DFT results

Crystal	Case	Theory	Remark	log10 of the rate coefficient for crossing the barrier, in s⁻¹, at 300 °C	log10 of the rate coefficient for crossing the barrier, in s⁻¹, at 400 °C	log10 of the rate coefficient for crossing the barrier, in s⁻¹, at 500 °C
otherwise clean Ge(001)-2×1 with in-plane strain ε∥ = +1.5%	reaction Cl* + H* → HCl(g) (recombinative desorption) at neighbouring atoms of two dimers in one row (Ge-Cl and Ge-H), 2.64 nm² surface cell	transition-state theory on rev-vdW-DF2//r²SCAN+rVV10	r2SCAN+rVV10 missed its lab check on barriers; the products lie above the transition state	2.8	4.3	5.4